Computed values

r²SCAN+rVV10 run on β-Si₃N₄(0001) (NH₂: 6.0 nm⁻², NH: 6.0 nm⁻²), band of the antisymmetric Si-N stretch of NH2 bonded to two Si (mixed with the bend of NH bonded to two Si; 2 modes per cell) at the reacting site after the step N-MoF5* + N2H4 → N-MoF4(NHNH2)* + HF (earlier: MoF6 binds at N-H and loses F as HF; one surface proton had also moved), simulation cell of 1.5 nm² (remark: such values missed their lab check in r2SCAN+rVV10; the product may have lower forms; less sure, as it couples to atoms that were held) finished: ω_harm (lowest mode of the band) = 724 cm-1, position of the band's highest-lying mode in the harmonic approximation = 737 cm-1